Co₃Pt₄Sb (I4/mmm)
functional: DFT (r2SCAN)
r2SCAN saturation magnetization μ_0M_s: 0.00 T

Nb₄Mn₄Fe₉Os₃Ge₄ (R3)
functional: DFT (r2SCAN)
r2SCAN saturation magnetization μ_0M_s: 1.15 T

TaFe₄Si (Cmc2₁)
functional: DFT (r2SCAN)
r2SCAN saturation magnetization μ_0M_s: 1.35 T

Ta₄FeSi (P4/mcc)
functional: DFT (r2SCAN)
r2SCAN saturation magnetization μ_0M_s: 0.00 T